1. ZrNi4P2 (P42/mnm, no. 136): anisotropic Eliashberg theory in r2SCAN r2SCAN superconducting critical temperature from the anisotropic Eliashberg equations with any spin–orbit coupling (SOC) correction applied 0.9 K
2. Ba2Ca(BO3)2 (R-3m, no. 166): r2SCAN formation energy -3.10 eV per atom
3. diamond cubic Si (Fd-3m), temperature: 600, bands: hse06, carriers: holes, doping: 19: perturbation theory (r2SCAN) electronic contribution to the dielectric constant as entered in AMSET 11.7
4. Fe2NiB (Pnma, no. 62), (121)-oriented surface: r2SCAN WF 4.55 eV
5. AgSb3 (R-3m, no. 166): r2SCAN+rVV10 intermediate principal plasma energy normalized to the largest 0.90, solar absorption efficiency of a flat surface 18 %, daylight transmittance at a film thickness of 200 nm 0.00 %, quasi-static Q_LSPR (−ε1/ε2) at 555 nm 1.44, R at 555 nm 82 %, polarization-dependent reflectance difference (555 nm) 5 points
6. Cu3Sc3Te8 (R-3m, no. 166): r2SCAN formation energy -0.72 eV per atom
7. titanium(II) sulfide (P63/mmc, no. 194), start: r²SCAN: G0W0 from r2SCAN G0W0 quasiparticle lifetime of electrons 2 eV above the Fermi level 3.6 fs, G0W0 electron inelastic mean free path at 2 eV 1.2 nm, inelastic lifetime τ of 2 eV holes in the G0W0 approximation 3.5 fs, G0W0 hole inelastic mean free path at 2 eV 1.4 nm, G0W0 electron inelastic mean free path at 5 eV 0.6 nm
8. BaCrTeO6 (C2), (021) surface: r2SCAN (remark: may be polar) surface energy γ 0.63 J/m2
9. ordered SiTe0.5S0.5 (P21/m, no. 11), (10-1)-oriented surface: r2SCAN (remark: perhaps lowered by a distortion) surface energy γ 0.03 J/m2
10. Dy4MgS7 (Cm, no. 8), (001)-oriented surface: r2SCAN+rVV10 surface energy γ 0.94 J/m2
11. Zn3Al2Se6 (R3, no. 146), (01-12)-oriented surface: r2SCAN (remark: perhaps lowered by a distortion) surface energy γ 0.56 J/m2
12. ZrTa3N4 (Pm-3m, no. 221): r2SCAN elastic shear modulus 141 GPa, Young's modulus E 369 GPa